[r2SCAN+rVV10] initially bare Al(110), after adsorbing 6.7 I per nm², 0.90 nm² cell: mean Bader charge after the modification (surface Al bonded to 1 I of the added atoms) = 0.39 e